DFT results

At the PBEsol level, KScC2O6 (space group R-3) (remark: doubtful) shows a hole mass (harmonic mean over directions) of 3.018 m_e.